According to r²SCAN, LiO4SiTi (101) (space group P4122, tetragonal) has a surface energy of 1.64 J/m2.